First-principles data

At the r2SCAN level, La2Ni3RhGe4 in P-4m2, no. 115 shows a net magnetic moment μ of 0.06 μB/atom.
At the r2SCAN+rVV10 level, Pt2Bi3 in R-3c, no. 167 shows a mean Bader basin volume V_Bader of Pt of 23.9 Å³ and a mean Bader basin volume V_Bader of Bi of 26.7 Å³.
At the r2SCAN level, Ca6Rh2Pd in Immm, no. 71 shows a net magnetic moment μ of 0.03 μB/atom.
At the r2SCAN level, LiAc2SbO6 in C2/m, no. 12 shows a V/N of 13.2 Å3/atom.
According to r2SCAN, Cu2Au3Ge in P4/mmm, no. 123 has a Cu–Au nearest-neighbor distance of 2.68 Å and a nearest-neighbour spacing d(Ge–Ge) of 2.90 Å.
At the r2SCAN+rVV10 level, ordered Mg0.5Cd0.5Br2 in R-3m, no. 166 shows an energy above the hull (EAH) of 5 meV per atom, a cohesive energy per atom of 2.89 eV atom⁻¹ and a crystallographic density D_x of 4.56 g/cm3.
According to r2SCAN, Y2CuTiS5 in Cmc21, no. 36 has a normalized first moment of the occupied S 3p projected density of states about the VBM of -4.02 eV.
At the r2SCAN+rVV10 level, La4Te7 in P-42m shows a hyperbolic window width of 0.97 eV and an avg. Im ε_inter for λ from 800 to 2500 nm of 1.1.